PW6B95-D3(BJ)//ωB97X-D3(BJ) run on reactant-complex minimum on the gas-phase potential energy surface for the oxidative addition Pt(CH3)2(CO) + Cl2 → Pt(CH3)2Cl2(CO), spin-zero state (remark: not checked against measurements) finished: enthalpy at 298 K relative to the separated reactants = -39.9 kJ/mol
PBE0-D3(BJ)//ωB97X-D3(BJ) run on an intermediate of the gas-phase ligand exchange ReF6 + AlCl3 → ReClF5 + AlCl2F, doublet, with both the old and the new bonds (remark: not checked against measurements; strong spin-orbit coupling is left out) finished: enthalpy at 298 K relative to the separated reactants = -25.5 kJ/mol
r²SCAN-D4//ωB97X-D3(BJ) run on encounter complex of the gas-phase protolysis Nb(N(CH3)2)5 + N2H4 → Nb(N(CH3)2)4(NH2NH) + HN(CH3)2, spin-zero state (remark: not checked against measurements) finished: enthalpy at 298 K relative to the separated reactants = -43.5 kJ/mol
PBE0-D3(BJ)//ωB97X-D3(BJ) run on the product complex of the gas-phase ligand exchange Ru(acac)2(CO)2 + SiH(CH3)3 → RuH(acac)(CO)2 + Si(CH3)3(OC(CH3)(CHC(CH3)(O))), singlet; acac: acetylacetonate (remark: not checked against measurements) finished: enthalpy at 298 K relative to the separated reactants = -33.4 kJ/mol
ωB97M-V//ωB97X-D3(BJ) run on reactant complex (RC) of the protolysis Si(CH3)4(g) + HI(g) → SiI(CH3)3(g) + CH4(g), spin-zero state (remark: not checked against measurements) finished: enthalpy at 298 K relative to the separated reactants = -1.7 kJ/mol
PW6B95-D3(BJ)//ωB97X-D3(BJ) run on reactant complex of the gas-phase ligand exchange Hf(N(CH3)2)4 + SiH2Cl2 → Hf(N(CH3)2)3Cl + SiH2ClN(CH3)2, spin-zero state (remark: not checked against measurements) finished: enthalpy at 298 K relative to the separated reactants = -53.3 kJ/mol
PW6B95-D3(BJ)//ωB97X-D3(BJ) run on reactant complex of the gas-phase abstraction Ru(MeCp)2 + OH → Ru(cyclo[C(CH2)CHCHCHCH])(MeCp) + H2O, doublet state (remark: not checked against measurements) finished: enthalpy at 298 K relative to the separated reactants = -18.8 kJ/mol
ωB97M-V//ωB97X-D3(BJ) run on intermediate of the gas-phase reaction MoH2Cp2 + Si(CH3)(OSiH3)3 → MoH2(CH3)Cp + Si(OSiH3)3(cyclo[CHCHCHCHCH]), singlet, whose only reacting bonds are the old Mo-C and the new Mo-C; second reactant: a molecular model of a methyl; surface modeled: a low-k organosilicate (remark: not checked against measurements) finished: enthalpy at 298 K relative to the separated reactants = 182.7 kJ/mol
r²SCAN-D4//ωB97X-D3(BJ) run on reactant-complex minimum on the gas-phase potential energy surface for the oxidative addition NiCl2 + N2H4 → Ni(NH2)2Cl2, triplet state (remark: not checked against measurements) finished: enthalpy at 298 K relative to the separated reactants = -132.1 kJ/mol
ωB97M-V//ωB97X-D3(BJ) (ωB97X-V for some structures) run on reactant complex of the gas-phase oxygen transfer Ru(cymene) + N2O → RuO(cymene) + N2, triplet; cymene: p-cymene (remark: not checked against measurements) finished: enthalpy at 298 K relative to the separated reactants = -86.8 kJ/mol
ωB97M-V//ωB97X-D3(BJ) run on reactant complex of the gas-phase protolysis Cu(P(CH3)3)(acac) + CH3OH → Cu(P(CH3)3)(CH3O) + Hacac, singlet; Hacac: acetylacetone (enol), acac: acetylacetonate (remark: not checked against measurements) finished: enthalpy at 298 K relative to the separated reactants = -45.0 kJ/mol
r²SCAN-D4//ωB97X-D3(BJ) run on product complex of the gas-phase silylation Ni(Me-amd)2 + Si2H6 → Ni(Me-amd)(SiH3) + SiH3N(C(CH3)(NCH3))(CH3), singlet; Me-amd: N,N'-dimethylacetamidinate (remark: not checked against measurements) finished: enthalpy at 298 K relative to the separated reactants = -95.5 kJ/mol
ωB97M-V//ωB97X-D3(BJ) run on reactant complex of the gas-phase oxidative addition Ru(tmm)(CO)2 + PH3 → RuH(PH2)(tmm)(CO)2, singlet; tmm: trimethylenemethane (remark: not checked against measurements) finished: enthalpy at 298 K relative to the separated reactants = -164.3 kJ/mol
PBE0-D3(BJ)//ωB97X-D3(BJ) run on reactant complex of the gas-phase abstraction Ni(Me-amd)2 + CH3 → Ni(CH3NC(CH3)NCH2)(Me-amd) + CH4, doublet; Me-amd: N,N'-dimethylacetamidinate (remark: not checked against measurements) finished: enthalpy at 298 K relative to the separated reactants = -37.3 kJ/mol
PBE0-D3(BJ)//ωB97X-D3(BJ) run on reactant complex of the gas-phase abstraction Cu(Me-amd) + O → Cu(CH3NC(CH3)NCH2) + OH, triplet; Me-amd: N,N'-dimethylacetamidinate (remark: not checked against measurements) finished: enthalpy at 298 K relative to the separated reactants = -266.2 kJ/mol
ωB97M-V//ωB97X-D3(BJ) run on the product complex of the gas-phase protolysis SiF(OCH3)3 + CH3OH → Si(OCH3)4 + HF, singlet (remark: not checked against measurements) finished: enthalpy at 298 K relative to the separated reactants = -1.0 kJ/mol
PW6B95-D3(BJ)//ωB97X-D3(BJ) run on an intermediate of the gas-phase ligand exchange RhF6 + SiCl4 → RhClF5 + SiCl3F, quartet, whose only reacting bonds are the old Rh-F and the new Si-F (remark: not checked against measurements) finished: enthalpy at 298 K relative to the separated reactants = -78.7 kJ/mol
PW6B95-D3(BJ)//ωB97X-D3(BJ) run on an intermediate of the gas-phase ligand exchange Ru(MeCp)2 + AlCl3 → Ru(MeCp)Cl + Al(MeCp)Cl2, singlet, with both the old and the new bonds (remark: not checked against measurements) finished: enthalpy at 298 K relative to the separated reactants = 63.5 kJ/mol
r²SCAN-D4//ωB97X-D3(BJ) run on an intermediate of the gas-phase silylation Ta((CH3)3CN)(N(CH3)2)3 + SiHCl3 → Ta((CH3)3CN)(N(CH3)2)2(SiCl3) + HN(CH3)2, singlet, whose only reacting bonds are the old Ta-N and the new H-N (remark: not checked against measurements) finished: enthalpy at 298 K relative to the separated reactants = 10.4 kJ/mol
r²SCAN-D4//ωB97X-D3(BJ) run on the reactant complex of the gas-phase ligand exchange Cu(dmap)2 + SiH2Cl2 → CuH(dmap) + SiHCl2OCH(CH2N(CH3)2)(CH3), doublet; dmap: 1-dimethylamino-2-propoxide (remark: not checked against measurements) finished: enthalpy at 298 K relative to the separated reactants = -58.9 kJ/mol
r²SCAN-D4//ωB97X-D3(BJ) run on precursor complex in the gas-phase ligand metathesis of HfI4 with In(CH3)3 giving Hf(CH3)I3 and In(CH3)2I, spin-zero state (remark: not checked against measurements) finished: enthalpy at 298 K relative to the separated reactants = -23.2 kJ/mol
ωB97M-V//ωB97X-D3(BJ) run on reactant complex of the gas-phase oxidative addition CuCp + HCl → CuHCpCl, spin-zero state (remark: not checked against measurements) finished: enthalpy at 298 K relative to the separated reactants = -62.6 kJ/mol
ωB97M-V//ωB97X-D3(BJ) run on product complex of the gas-phase abstraction Cu(P(CH3)3)(acac) + O → Cu(P(CH2)(CH3)2)(acac) + OH, triplet; acac: acetylacetonate (remark: not checked against measurements) finished: enthalpy at 298 K relative to the separated reactants = -193.6 kJ/mol
PW6B95-D3(BJ)//ωB97X-D3(BJ) run on the reactant complex of the gas-phase protolysis WOF4 + CH3CH2OH → WO(CH3CH2O)F3 + HF, singlet (remark: not checked against measurements) finished: enthalpy at 298 K relative to the separated reactants = -86.4 kJ/mol
PW6B95-D3(BJ)//ωB97X-D3(BJ) run on product complex for the gas-phase ligand-exchange reaction WO2Cl2 + SiH(CH3)3 → WH(O)2Cl + SiCl(CH3)3, spin-zero state (remark: not checked against measurements) finished: enthalpy at 298 K relative to the separated reactants = -13.5 kJ/mol
ωB97M-V//ωB97X-D3(BJ) run on intermediate in the gas-phase ligand-exchange reaction NbF5 + In(CH3)3 → Nb(CH3)F4 + In(CH3)2F, in the singlet state, with the new bonds and those yet to be cleaved (remark: not checked against measurements) finished: enthalpy at 298 K relative to the separated reactants = -60.0 kJ/mol
r²SCAN-D4//ωB97X-D3(BJ) run on product complex of the gas-phase abstraction Ir(MeCp)(chd) + F → Ir(cyclo[C(CH2)CHCHCHCH])(chd) + HF, doublet; chd: 1,3-cyclohexadiene (remark: not checked against measurements) finished: enthalpy at 298 K relative to the separated reactants = -227.0 kJ/mol
r²SCAN-D4//ωB97X-D3(BJ) run on reactant complex of the gas-phase insertion Al(CH3CH(CH3)O)(CH3)2 + GeH2 → Al(CH3CH(CH3)O)(GeH2CH3)(CH3), spin-zero state (remark: not checked against measurements) finished: enthalpy at 298 K relative to the separated reactants = -161.2 kJ/mol
PW6B95-D3(BJ)//ωB97X-D3(BJ) run on post-reaction complex of the abstraction MoCl4 + GeH3 → MoCl3 + GeH3Cl in the gas phase, quartet PES (remark: not checked against measurements) finished: enthalpy at 298 K relative to the separated reactants = -99.2 kJ/mol
PBE0-D3(BJ)//ωB97X-D3(BJ) run on reactant complex (RC) of the protolysis Nb(OH)2Cl3(g) + H2O(g) → Nb(OH)3Cl2(g) + HCl(g), spin-zero state (remark: not checked against measurements) finished: enthalpy at 298 K relative to the separated reactants = -59.1 kJ/mol
r²SCAN-D4//ωB97X-D3(BJ) run on the reactant complex of the gas-phase oxidative addition Ru(CH3)Cp(CO) + H2O → RuH(CH3)Cp(OH)(CO), singlet (remark: not checked against measurements) finished: enthalpy at 298 K relative to the separated reactants = -65.0 kJ/mol
PW6B95-D3(BJ)//ωB97X-D3(BJ) run on product complex of the gas-phase ligand exchange SiH2(CH3)(N(CH3)2) + Al(CH3)3 → SiH(CH3)2(N(CH3)2) + AlH(CH3)2, spin-zero state (remark: not checked against measurements) finished: enthalpy at 298 K relative to the separated reactants = -111.0 kJ/mol